Compound, Case, Functional, Remark, Result
bare W(110), "reaction Ta(NtBu)(NMe2)3 → C10H26N4Ta* + H* (by C-H scission; Ta(NtBu)(NMe2)3 = (tert-butylimido)tris(dimethylamido)tantalum) at a full inhibitor layer of aniline (bound by aniline → C6H6N* + ½ H2; 2.7 per nm²), less one molecule per cell,, 1.48 nm² cell, gas at 10 Pa", transition-state theory on rev-vdW-DF2//r2SCAN+rVV10, not checked against measurements; assumes that the H is carried off; its electronic state is in doubt; with estimated vibrations, "log₁₀ of the net reaction rate per surface site (s⁻¹) at 150 °C, side reactions ignored -1.2; log₁₀ of the net reaction rate per surface site (s⁻¹) at 250 °C, side reactions ignored -2.3; log₁₀ of the net reaction rate per surface site (s⁻¹) at 350 °C, side reactions ignored -3.0"
amorphous WO3 with 4.1 OH per nm² (a model of tungsten's native oxide), "reaction O-H* + Ru(PhEt)(Et-chd) → O-Ru(PhEt)(Et-chd·H)* (Ru(PhEt)(Et-chd) = (1-ethyl-1,4-cyclohexadiene)(ethylbenzene)ruthenium), 1.46 nm² cell, gas at 10 Pa", transition-state theory on HSE06-D3(BJ)//r2SCAN+rVV10, "r2SCAN+rVV10 missed its lab check on sticking probabilities; a higher saddle may lie on the way; a lower path may exist; an electron probably moves on adsorption; an upper limit; crowded by its periodic images; its electronic state is in doubt; one patch of a glass that a learned potential made; the adsorbed molecule is an ion; the product can fall back, so it assumes a further step that takes 1 s; with estimated vibrations", "log₁₀ of the net reaction rate per surface site (s⁻¹) at 150 °C, side reactions ignored -4.4; log₁₀ of the net reaction rate per surface site (s⁻¹) at 250 °C, side reactions ignored -3.9; log₁₀ of the net reaction rate per surface site (s⁻¹) at 350 °C, side reactions ignored -3.6; log₁₀ of the net reaction rate per surface site (s⁻¹) at 450 °C, side reactions ignored -3.8"
β-phase Si3N4(0001) covered by 6.0 OH and 6.0 NH per nm², "reaction O-H* + Ru(C6H6)(chd) → O-Ru(chd)(C6H6·H)* (Ru(C6H6)(chd) = (benzene)(1,3-cyclohexadiene)ruthenium), 1.50 nm² cell, gas at 10 Pa", transition-state theory on ωB97M-V//r2SCAN+rVV10, "r2SCAN+rVV10 missed its lab check on sticking probabilities; a lower path may exist; the product can fall back, so it assumes a further step that takes 1 s; the slab has a lower form; with estimated vibrations", "log₁₀ of the net reaction rate per surface site (s⁻¹) at 150 °C, side reactions ignored -19.9; log₁₀ of the net reaction rate per surface site (s⁻¹) at 250 °C, side reactions ignored -19.0; log₁₀ of the net reaction rate per surface site (s⁻¹) at 350 °C, side reactions ignored -18.4; log₁₀ of the net reaction rate per surface site (s⁻¹) at 450 °C, side reactions ignored -17.9"
α-cristobalite SiO2(101) surface with 4.9 Si-H groups per nm², "reaction Si-H* + Ru(PhEt)(Et-chd) → Si-Ru(PhEt)(Et-chd·H)* (Ru(PhEt)(Et-chd) = (1-ethyl-1,4-cyclohexadiene)(ethylbenzene)ruthenium), 1.63 nm² cell, gas at 10 Pa", transition-state theory on ωB97M-V//r2SCAN+rVV10, "r2SCAN+rVV10 missed its lab check on sticking probabilities; a lower path may exist; the product can fall back, so it assumes a further step that takes 1 s; with estimated vibrations", "log₁₀ of the net reaction rate per surface site (s⁻¹) at 150 °C, side reactions ignored -14.9; log₁₀ of the net reaction rate per surface site (s⁻¹) at 250 °C, side reactions ignored -12.1; log₁₀ of the net reaction rate per surface site (s⁻¹) at 350 °C, side reactions ignored -10.3; log₁₀ of the net reaction rate per surface site (s⁻¹) at 450 °C, side reactions ignored -9.5"
0.50 ML O/Mo(110) in the (2×1) phase (3-fold hollow sites), "reaction Ru(dmbd)(CO)3 → C9H9O3Ru* + H* (by C-H scission, on the surface's metal atoms; Ru(dmbd)(CO)3 = tricarbonyl(2,3-dimethylbutadiene)ruthenium), 1.12 nm² cell, gas at 10 Pa", transition-state theory on rev-vdW-DF2//r2SCAN+rVV10, this method missed its lab check on sticking probabilities; assumes that the H is carried off; includes a rearrangement of the surface, "log₁₀ of the net reaction rate per surface site (s⁻¹) at 150 °C, side reactions ignored -6.6; log₁₀ of the net reaction rate per surface site (s⁻¹) at 250 °C, side reactions ignored -2.8; log₁₀ of the net reaction rate per surface site (s⁻¹) at 350 °C, side reactions ignored -1.4; log₁₀ of the net reaction rate per surface site (s⁻¹) at 450 °C, side reactions ignored -1.7"
bare TiN(100), "reaction Ru(cymene)(chd) → Ru(chd)* + cymene* (Ru(cymene)(chd) = (1,3-cyclohexadiene)(p-cymene)ruthenium) at a full inhibitor layer of acetic acid (bound by AcOH → C2H3O2* + ½ H2; 5.6 per nm²), less one molecule per cell,, 1.78 nm² cell, gas at 10 Pa", transition-state theory on optB88-vdW//r2SCAN+rVV10, "not checked against measurements; from a constrained structure, not a true saddle; the final products' energy is unknown; with estimated vibrations", "log₁₀ of the net reaction rate per surface site (s⁻¹) at 150 °C, side reactions ignored -48.1; log₁₀ of the net reaction rate per surface site (s⁻¹) at 250 °C, side reactions ignored -39.3; log₁₀ of the net reaction rate per surface site (s⁻¹) at 350 °C, side reactions ignored -33.4"
"Cu(100) with 0.5 ML Cl in fourfold hollows, c(2×2)", "reaction RuO4 → RuO3(Cl)* + O* (insertion of its Ru=O into the surface's bond to Cl, with what it took from the surface in brackets, in which further bonds part too), 1.01 nm² cell, gas at 10 Pa", transition-state theory on r2SCAN+rVV10, "this method missed its lab check on sticking probabilities; a higher saddle may lie on the way; other bonds change too; the product can fall back, so it assumes a further step that takes 1 s; the saddle may be that of another motion", "log₁₀ of the net reaction rate per surface site (s⁻¹) at 150 °C, side reactions ignored -6.2; log₁₀ of the net reaction rate per surface site (s⁻¹) at 250 °C, side reactions ignored -5.2; log₁₀ of the net reaction rate per surface site (s⁻¹) at 350 °C, side reactions ignored -5.6; log₁₀ of the net reaction rate per surface site (s⁻¹) at 450 °C, side reactions ignored -6.5"
amorphous Ta2O5 surface with an OH density of 4.7 nm⁻², "reaction MoCl5 → MoCl4* + Cl* at a full inhibitor layer of ethanol (bound by EtOH + OH* → C2H5O* + H2O; 4.7 per nm²), 1.27 nm² cell, gas at 10 Pa", transition-state theory on HSE06-D3(BJ)//r2SCAN+rVV10, "not checked against measurements; an unconfirmed saddle; in the adsorbed product the ligand only bridges to the surface; one patch of a glass that a learned potential made; the product can fall back, so it assumes a further step that takes 1 s; the slab has a lower form; with estimated vibrations", "log₁₀ of the net reaction rate per surface site (s⁻¹) at 550 °C, side reactions ignored -12.1"
"hydroxylated monoclinic ZrO2(-111), with 4.5 bridging OH per nm², carrying the product of Ru(chd)(CO)3 → Ru(chd)(CO)2* + CO", "reaction Ru(chd)(CO)2* + H2 → Ru(chd)(CO)2(H2) (which leaves the surface), 1.33 nm² cell, gas at 10 Pa", transition-state theory on r2SCAN+rVV10, not checked against measurements, "log₁₀ of the net reaction rate per surface site (s⁻¹) at 150 °C, side reactions ignored -4.3; log₁₀ of the net reaction rate per surface site (s⁻¹) at 250 °C, side reactions ignored -2.7; log₁₀ of the net reaction rate per surface site (s⁻¹) at 350 °C, side reactions ignored -1.6; log₁₀ of the net reaction rate per surface site (s⁻¹) at 450 °C, side reactions ignored -0.7"
amorphous HfO2 surface with an OH density of 6.7 nm⁻², "reaction O-H* + Hf(NMe2)4 → O-Hf(NMe2)3* + HNMe2 (Hf(NMe2)4 = tetrakis(dimethylamido)hafnium) at a full inhibitor layer of phenylphosphonic acid (bound by PhPO3H2 + OH* → PC6H5O3* + H* + H2O; 3.3 per nm²), less one molecule per cell,, 1.19 nm² cell, gas at 10 Pa", transition-state theory on optB88-vdW//r2SCAN+rVV10, not checked against measurements; one patch of a glass that a learned potential made; with estimated vibrations, "log₁₀ of the net reaction rate per surface site (s⁻¹) at 150 °C, side reactions ignored 1.9; log₁₀ of the net reaction rate per surface site (s⁻¹) at 250 °C, side reactions ignored 0.5; log₁₀ of the net reaction rate per surface site (s⁻¹) at 350 °C, side reactions ignored -0.4"
"amorphous Si2N2O with 1.7 NH2, 3.4 OH and 3.4 NH per nm²", "reaction O-H* + Hf(OtBu)4 → O-Hf(OtBu)3* + tBuOH (Hf(OtBu)4 = tetrakis(tert-butoxo)hafnium), 1.18 nm² cell, gas at 10 Pa", transition-state theory on r2SCAN+rVV10, "this method missed its lab check on sticking probabilities; a lower, reacted state exists; crowded by its periodic images; its edge-sharing tetrahedra may be unusually reactive; one patch of a glass that a learned potential made; the slab has a lower form", "log₁₀ of the net reaction rate per surface site (s⁻¹) at 150 °C, side reactions ignored 4.1; log₁₀ of the net reaction rate per surface site (s⁻¹) at 250 °C, side reactions ignored 3.3; log₁₀ of the net reaction rate per surface site (s⁻¹) at 350 °C, side reactions ignored 1.9; log₁₀ of the net reaction rate per surface site (s⁻¹) at 450 °C, side reactions ignored 0.8"
a-Al2O3 (7.2 OH/nm²) bearing O-Co(C5H5)* formed by O-H* + Cp2Co → O-Co(C5H5)* + CpH, "reaction Co(C5H5)* + H2 → CoH(C5H5)* + H* (with that H on an atom that held the fragment), 1.11 nm² cell, gas at 10 Pa", transition-state theory on HSE06-D3(BJ)//r2SCAN+rVV10, "not checked against measurements; includes a rearrangement of the surface; its electronic state is in doubt; one patch of a glass that a learned potential made; the precursor's own reaction is doubtful; the product can fall back, so it assumes a further step that takes 1 s; the product is barely a minimum; the reference surface isn't in its lowest form; the slab has a lower form; with estimated vibrations", "log₁₀ of the net reaction rate per surface site (s⁻¹) at 150 °C, side reactions ignored -16.4; log₁₀ of the net reaction rate per surface site (s⁻¹) at 250 °C, side reactions ignored -15.6; log₁₀ of the net reaction rate per surface site (s⁻¹) at 350 °C, side reactions ignored -15.1; log₁₀ of the net reaction rate per surface site (s⁻¹) at 450 °C, side reactions ignored -14.7"
clean C54-TiSi2(001) surface, "reaction Hf(NMe2)4 → C8H23HfN4* + H* (by C-H scission; Hf(NMe2)4 = tetrakis(dimethylamido)hafnium) at a full inhibitor layer of (dimethylamino)trimethylsilane (bound by SiMe3(NMe2) → SiC3H9* + C2H6N*; 1.3 per nm²), 1.57 nm² cell, gas at 10 Pa", transition-state theory on r2SCAN+rVV10, not checked against measurements; assumes that the H is carried off; the slab has a lower form; with estimated vibrations, "log₁₀ of the net reaction rate per surface site (s⁻¹) at 150 °C, side reactions ignored -10.6; log₁₀ of the net reaction rate per surface site (s⁻¹) at 250 °C, side reactions ignored -10.0; log₁₀ of the net reaction rate per surface site (s⁻¹) at 350 °C, side reactions ignored -9.5"
"GaN(0001), with OH on three in four of the top Ga atoms and H2O on the rest", "reaction MoCl5 → MoCl5* (in which the surface's O-H bond parts), 1.05 nm² cell, gas at 10 Pa", transition-state theory on HSE06-D3(BJ)//r2SCAN+rVV10, "r2SCAN+rVV10 missed its lab check on sticking probabilities; a lower, reacted state exists; from a constrained structure, not a true saddle; includes a surface proton's move; the polar slab has an unscreened field; the product can fall back, so it assumes a further step that takes 1 s; the slab has a lower form; with estimated vibrations", "log₁₀ of the net reaction rate per surface site (s⁻¹) at 150 °C, side reactions ignored -6.4; log₁₀ of the net reaction rate per surface site (s⁻¹) at 250 °C, side reactions ignored -4.5; log₁₀ of the net reaction rate per surface site (s⁻¹) at 350 °C, side reactions ignored -3.9; log₁₀ of the net reaction rate per surface site (s⁻¹) at 450 °C, side reactions ignored -4.1"
amorphous TiO2 surface with an OH density of 4.1 nm⁻², "reaction HfCl4 → HfCl4* (between the inhibitors) at a full inhibitor layer of trimethoxy(propyl)silane (bound by Si(nPr)(OMe)3 + H* → SiC5H13O2* + CH4O; 2.0 per nm²), 1.46 nm² cell, gas at 10 Pa", transition-state theory on ωB97M-V//r2SCAN+rVV10, "not checked against measurements; from a constrained structure, not a true saddle; one patch of a glass that a learned potential made; the product can fall back, so it assumes a further step that takes 1 s; the top may be a constrained point on the way into the layer; with estimated vibrations", "log₁₀ of the net reaction rate per surface site (s⁻¹) at 350 °C, side reactions ignored 3.6"
clean rhodium (111) surface, "reaction Hf(NMe2)4 → C8H23HfN4* + H* (by C-H scission; Hf(NMe2)4 = tetrakis(dimethylamido)hafnium) at a full inhibitor layer of aniline (bound by aniline → C6H6N* + ½ H2; 3.0 per nm²), 0.99 nm² cell, gas at 10 Pa", transition-state theory on r2SCAN+rVV10, "not checked against measurements; a product has no bond to the surface, and might desorb; assumes that the H is carried off; r2SCAN+rVV10's magnetism here may be an artefact; with estimated vibrations", "log₁₀ of the net reaction rate per surface site (s⁻¹) at 150 °C, side reactions ignored -5.2; log₁₀ of the net reaction rate per surface site (s⁻¹) at 250 °C, side reactions ignored -5.5; log₁₀ of the net reaction rate per surface site (s⁻¹) at 350 °C, side reactions ignored -5.7"
"distorted cubic TaN(100), bare", "reaction [C5H4N]* + MoO2Cl2 → Cl* + [C5H4N]MoO2Cl* at a full inhibitor layer of pyridine (bound by pyridine → C5H4N* + ½ H2; 5.2 per nm²), 1.54 nm² cell, gas at 10 Pa", transition-state theory on rev-vdW-DF2//r2SCAN+rVV10, "not checked against measurements; a higher saddle may lie on the way; from a constrained structure, not a true saddle; its electronic state is in doubt; the adsorbed precursor is ionized, so this holds only at about one per cell; the ideal slab's distortion is peculiar to this cell; the product can fall back, so it assumes a further step that takes 1 s; the reference layer relaxed to a lower form; the top is only an upper limit; the top may be a constrained point on the way into the layer; with estimated vibrations", "log₁₀ of the net reaction rate per surface site (s⁻¹) at 250 °C, side reactions ignored -36.0; log₁₀ of the net reaction rate per surface site (s⁻¹) at 400 °C, side reactions ignored -31.3; log₁₀ of the net reaction rate per surface site (s⁻¹) at 550 °C, side reactions ignored -28.3"
"TiC (100), bare", "reaction Hf(NEtMe)4 → C12H31HfN4* + H* (by C-H scission; Hf(NEtMe)4 = tetrakis(ethylmethylamido)hafnium), 1.21 nm² cell, gas at 10 Pa", transition-state theory on rev-vdW-DF2//r2SCAN+rVV10, "this method missed its lab check on sticking probabilities; crowded by its periodic images; the product can fall back, so it assumes a further step that takes 1 s", "log₁₀ of the net reaction rate per surface site (s⁻¹) at 150 °C, side reactions ignored -1.7; log₁₀ of the net reaction rate per surface site (s⁻¹) at 250 °C, side reactions ignored -2.4; log₁₀ of the net reaction rate per surface site (s⁻¹) at 350 °C, side reactions ignored -5.0; log₁₀ of the net reaction rate per surface site (s⁻¹) at 450 °C, side reactions ignored -6.9"
"Si(100)-(2×1), with one OH and one H on each dimer, and every OH on the same side of the row", "reaction O-[C3H9Si]* + HfCl4 → O-HfCl3* + [C3H9Si]Cl at a full inhibitor layer of (dimethylamino)trimethylsilane (bound by SiMe3(NMe2) + H* → SiC3H9* + C2H7N; 3.4 per nm²), less one molecule per cell,, 1.18 nm² cell, gas at 10 Pa", transition-state theory on ωB97M-V//r2SCAN+rVV10, not checked against measurements; with estimated vibrations, "log₁₀ of the net reaction rate per surface site (s⁻¹) at 150 °C, side reactions ignored -13.3; log₁₀ of the net reaction rate per surface site (s⁻¹) at 250 °C, side reactions ignored -10.7; log₁₀ of the net reaction rate per surface site (s⁻¹) at 350 °C, side reactions ignored -9.1"
amorphous MoO3 with 4.1 OH/nm² (model of the native oxide on Mo), "reaction O-H* + MoCl5 → O-MoCl4* + HCl at a full inhibitor layer of (dimethylamino)trimethylsilane (bound by SiMe3(NMe2) + H* → SiC3H9* + C2H7N; 2.7 per nm²), 1.46 nm² cell, gas at 10 Pa", transition-state theory on r2SCAN+rVV10, "not checked against measurements; a product has no bond to the surface, and might desorb; a surface atom is drawn up, over an unknown barrier; an electron may have moved between the precursor and the surface; from a constrained structure, not a true saddle; its electronic state is in doubt; may be too low, as electrons probably enter the slab's coarsely sampled conduction band; one patch of a glass that a learned potential made; the true top may be higher; with estimated vibrations", "log₁₀ of the net reaction rate per surface site (s⁻¹) at 250 °C, side reactions ignored 3.1; log₁₀ of the net reaction rate per surface site (s⁻¹) at 400 °C, side reactions ignored 2.3; log₁₀ of the net reaction rate per surface site (s⁻¹) at 550 °C, side reactions ignored 1.9"
wurtzite CoO(0001) with 5.7 bridging OH per nm² (a model of native cobalt oxide), "reaction O-H* + SiMe2(NMe2)2 → O-SiMe2(NMe2)* + HNMe2 (SiMe2(NMe2)2 = bis(dimethylamino)dimethylsilane), 1.40 nm² cell, gas at 10 Pa", transition-state theory on HSE06-D3(BJ)//r2SCAN+rVV10, r2SCAN+rVV10 missed its lab check on sticking probabilities; a lower path may exist; includes a rearrangement of the surface; with estimated vibrations, "log₁₀ of the net reaction rate per surface site (s⁻¹) at 150 °C, side reactions ignored -7.7; log₁₀ of the net reaction rate per surface site (s⁻¹) at 250 °C, side reactions ignored -6.8; log₁₀ of the net reaction rate per surface site (s⁻¹) at 350 °C, side reactions ignored -6.2; log₁₀ of the net reaction rate per surface site (s⁻¹) at 450 °C, side reactions ignored -5.7"
amorphous InGaZnO4 surface with an OH density of 6.9 nm⁻², "reaction MoF6 → MoF5* + F* (with one of the surface's O pulled off it and onto the Mo), 1.16 nm² cell, gas at 10 Pa", transition-state theory on ωB97M-V//r2SCAN+rVV10, "r2SCAN+rVV10 missed its lab check on sticking probabilities; a lower, reacted state exists; an approximate top, which may be no true saddle; includes a rearrangement of the surface; one patch of a glass that a learned potential made; other bonds change too; the product can fall back, so it assumes a further step that takes 1 s; the saddle covers only part of the step; the saddle may be that of another motion; the slab has a lower form; with estimated vibrations", "log₁₀ of the net reaction rate per surface site (s⁻¹) at 150 °C, side reactions ignored 3.6; log₁₀ of the net reaction rate per surface site (s⁻¹) at 250 °C, side reactions ignored 3.3; log₁₀ of the net reaction rate per surface site (s⁻¹) at 350 °C, side reactions ignored 3.0; log₁₀ of the net reaction rate per surface site (s⁻¹) at 450 °C, side reactions ignored 2.8"
"Si0.5Ge0.5(100) with Si-OH and Ge-H on every dimer, zigzagging between the two sides of the row", "reaction O-[C3H9Si]* + MoO2Cl2 → O-MoOCl2(O[C3H9Si])* at a full inhibitor layer of (dimethylamino)trimethylsilane (bound by SiMe3(NMe2) + H* → SiC3H9* + C2H7N; 3.3 per nm²), less one molecule per cell,, 1.22 nm² cell, gas at 10 Pa", transition-state theory on HSE06-D3(BJ)//r2SCAN+rVV10, "not checked against measurements; one random arrangement of the alloy; the product can fall back, so it assumes a further step that takes 1 s; with estimated vibrations", "log₁₀ of the net reaction rate per surface site (s⁻¹) at 250 °C, side reactions ignored -11.7; log₁₀ of the net reaction rate per surface site (s⁻¹) at 400 °C, side reactions ignored -12.3; log₁₀ of the net reaction rate per surface site (s⁻¹) at 550 °C, side reactions ignored -12.7"
"CoSi2(111) (bare, Si-Co-Si termination)", "reaction MoCl5 → MoCl4* + Cl*, 1.10 nm² cell, gas at 10 Pa", transition-state theory on optB88-vdW//r2SCAN+rVV10, "r2SCAN+rVV10 missed its lab check on sticking probabilities; a lower, reacted state exists; the product can fall back, so it assumes a further step that takes 1 s", "log₁₀ of the net reaction rate per surface site (s⁻¹) at 150 °C, side reactions ignored 2.6; log₁₀ of the net reaction rate per surface site (s⁻¹) at 250 °C, side reactions ignored 2.1; log₁₀ of the net reaction rate per surface site (s⁻¹) at 350 °C, side reactions ignored 1.8; log₁₀ of the net reaction rate per surface site (s⁻¹) at 450 °C, side reactions ignored 1.5"